At the HSE06, on the structure from r²SCAN level, NpNbO4 (#15) shows a clamped-ion dielectric permittivity ε(∞) of 5.71.
At the r²SCAN0 level, Ba7PbAl16O32 (#143) shows a clamped-ion dielectric permittivity ε(∞) of 2.76, a lowest optical phonon frequency ω_opt(Γ) of 40 cm^-1 and an ω_max(Γ) with LO–TO splitting of 969 cm^-1.
At the DFT (r2SCAN) level, Ba6La2Ga4O15 (#9) shows a clamped-ion dielectric permittivity ε(∞) of 3.95, a lowest optical phonon frequency ω_opt(Γ) of 29 cm^-1 and an ω_max(Γ) with LO–TO splitting of 717 cm^-1.
At the hybrid DFT (HSE06) level, Gd2ZrO5 (#63) shows a clamped-ion dielectric permittivity ε(∞) of 3.56, a lowest optical phonon frequency ω_opt(Γ) of 83 cm^-1 and an ω_max(Γ) with LO–TO splitting of 758 cm^-1.
According to DFT (r2SCAN), BaAu2O4 (#88) has a clamped-ion dielectric permittivity ε(∞) of 5.84, a lowest optical phonon frequency ω_opt(Γ) of 88 cm^-1 and an ω_max(Γ) with LO–TO splitting of 669 cm^-1.
At the hybrid DFT (HSE06) level, MgGaO(BO3) (#62) shows a clamped-ion dielectric permittivity ε(∞) of 3.06, a lowest optical phonon frequency ω_opt(Γ) of 90 cm^-1 and an ω_max(Γ) with LO–TO splitting of 1516 cm^-1.
At the HSE06, on the structure from r²SCAN+U level, murdochite-type Ni6MnO8 shows a clamped-ion dielectric permittivity ε(∞) of 5.00.
At the r²SCANh level, Ca7PbPd8Te8O48 (#147) shows a clamped-ion dielectric permittivity ε(∞) of 4.52.
According to DFT (r2SCAN), SrZrTeO6 (P312) has a clamped-ion dielectric permittivity ε(∞) of 3.40, a lowest optical phonon frequency ω_opt(Γ) of 91 cm^-1 and an ω_max(Γ) with LO–TO splitting of 725 cm^-1.
At the DFT (r2SCAN) level, α-zinc orthovanadate shows a clamped-ion dielectric permittivity ε(∞) of 4.59, a lowest optical phonon frequency ω_opt(Γ) of 100 cm^-1 and an ω_max(Γ) with LO–TO splitting of 929 cm^-1.
According to DFT (r2SCAN), HfZr3O8 (#2) has a clamped-ion dielectric permittivity ε(∞) of 4.78, a lowest optical phonon frequency ω_opt(Γ) of 96 cm^-1 and an ω_max(Γ) with LO–TO splitting of 806 cm^-1.
According to DFT (r2SCAN), X2-scandium oxyorthosilicate has a clamped-ion dielectric permittivity ε(∞) of 3.62, a lowest optical phonon frequency ω_opt(Γ) of 116 cm^-1 and an ω_max(Γ) with LO–TO splitting of 1051 cm^-1.
At the DFT (r2SCAN) level, Sm2Ti2O7 (samarium dititanate) (#227) shows a clamped-ion dielectric permittivity ε(∞) of 5.50, a lowest optical phonon frequency ω_opt(Γ) of -34 cm^-1 and an ω_max(Γ) with LO–TO splitting of 758 cm^-1.
At the DFT (r2SCAN) level, tetragonal praseodymium orthovanadate (#141) shows a clamped-ion dielectric permittivity ε(∞) of 3.89, a lowest optical phonon frequency ω_opt(Γ) of 84 cm^-1 and an ω_max(Γ) with LO–TO splitting of 951 cm^-1.
At the HSE06, on the structure from r²SCAN level, SmCrO3 (samarium chromite) (#62) shows a clamped-ion dielectric permittivity ε(∞) of 4.72.
At the DFT (r2SCAN) level, SrSnO3 (P63/mmc) shows a clamped-ion dielectric permittivity ε(∞) of 3.76, a lowest optical phonon frequency ω_opt(Γ) of 78 cm^-1 and an ω_max(Γ) with LO–TO splitting of 772 cm^-1.
At the hybrid DFT (HSE06) level, Lu2SiO5 (LSO) (#15) shows a clamped-ion dielectric permittivity ε(∞) of 3.06, a lowest optical phonon frequency ω_opt(Γ) of 71 cm^-1 and an ω_max(Γ) with LO–TO splitting of 1042 cm^-1.
At the DFT (r2SCAN) level, SrCaLaBiO6 (#7) shows a clamped-ion dielectric permittivity ε(∞) of 4.17, a lowest optical phonon frequency ω_opt(Γ) of 69 cm^-1 and an ω_max(Γ) with LO–TO splitting of 617 cm^-1.